Calculations on UMoB4 [Cmmm] with DFT (PBEsol) (remark: doubtful) yield a spin polarisation near the Fermi level of 6.66 % and a largest local magnetic moment (spin contribution) of 0.268 Bohr magnetons.